DFT results

Calculations on the (100) surface of In3AsSb2 (space group No. 119) (9.2 Å thick layer) with GGA-PBE yield a surface energy per unit area of 0.4 J/m². With GGA-PBEsol, we obtain for a (10-10) film of Zr (slab thickness of about 11 Å) an a of 3.178 Å, a unit cell dimension b of 5.116 Å, a mean NN distance of 3.108 Å and a vertical distance between the top and bottom atoms of 8.973 Å. With GGA-PBE, we obtain for the (010) surface of ordered Sn0.5Si2.5C (space group No. 8) (3.6 Å thick layer) an ionization potential (IP) of 5.0 eV. Calculations on a substitutional lanthanum impurity at the strontium site (La_Sr) in SrB4S7 (space group No. 31) (substitution level 1/4) with PET-OMat-S (machine-learned potential) yield an energy of substitution of -0.3 eV.